DFT results

zincblende cobalt mononitride; r2SCAN+rVV10; work of adhesion to Zn(0001) (r2SCAN+rVV10) 1.76 J/m2; ratio of work of adhesion to work of cohesion for the interface with Zn(0001) (DFT, r2SCAN+rVV10) 1.48